Calculated properties

As2In5Sb3 (C2) was studied in DFT (r2SCAN), where its average of the 4 shortest interatomic distances from the Sb site equals 2.829 angstrom. Within DFT (r2SCAN), Al2As3In6Sb5 (Cm) is found to have an average of the 4 shortest interatomic distances from the Sb site of 2.781 angstrom. AlGaSb2 (P2/m) was studied in DFT (r2SCAN), where its average of the 4 shortest interatomic distances from the Sb site equals 2.719 angstrom. BGaP4Sb2 (Pm) was studied in DFT (r2SCAN), where its average of the 4 shortest interatomic distances from the Sb site equals 2.815 angstrom.